Calculated properties

Crystal, Case, Method, Remark, Result
"orthorhombic Hf₀.₅Zr₀.₅O₂ film between (001)-oriented tungsten electrodes, with 6.0 extra oxygen atoms per square nanometer", "F on O's site (1.9 Å into the orthorhombic Hf0.5Zr0.5O2 from the electrode's outer plane that the polarization points away from; nearest its centre are F at 0.0 Å, Hf at 2.2 Å and W at 2.3 Å) in a stack", PBEsol on r²SCAN geometries, "atoms' shifts narrowly missed their lab check; one small model of the interface; the stack has a lower, rebuilt form", initial-state Hf 4f binding-energy shift caused by the defect (one atom 2.2 Å from the defect's centre) -0.04 eV; initial-state W 4f binding-energy shift caused by the defect (one atom 2.3 Å from the defect's centre) 0.02 eV; initial-state Hf 4f binding-energy shift caused by the defect (one atom 2.5 Å from the defect's centre) 0.18 eV; initial-state O 1s binding-energy shift caused by the defect (mean over 2 atoms 2.6 Å from the defect's centre) 0.12 eV; initial-state O 1s binding-energy shift caused by the defect (one atom 2.7 Å from the defect's centre) 0.07 eV; initial-state O 1s binding-energy shift caused by the defect (mean over 2 atoms 2.8 Å from the defect's centre) -0.06 eV
the gas-phase reaction Al(dmap)I2 → AlI2 + dmap, dmap: 1-dimethylamino-2-propoxide, ωB97M-V//PBE0-D3(BJ), not checked against measurements, reaction enthalpy at 298 K 586.8 kJ/mol
hydroxylated (101) face of α-cristobalite (SiO₂) bearing 4.9 Q³ silanols per nm², "etch step (*CH2)(*O)2SiF + HF(g) + NH3(g) → (*CH2)(*O)SiF2 + *OH + NH3(g) (HF breaking the Si-O back bond, with NH3 as the proton's relay; CH2 in place of one of the site's O neighbours), 1.63 nm² cell", RPBE//r²SCAN+rVV10, r2SCAN+rVV10 missed its lab check on barriers, transition-state energy (relative to the separated reactants) 0.44 eV; reverse barrier (from an intermediate) 0.01 eV
hcp Co, Be at a substitutional site, PBEsol, the same calculation in RPBE missed its lab check, lowest principal value of the elastic dipole (positive if it expands the crystal) -3.9 eV; middle principal value of the elastic dipole (positive if it expands the crystal) -3.9 eV; highest principal value of the elastic dipole (positive if it expands the crystal) -3.8 eV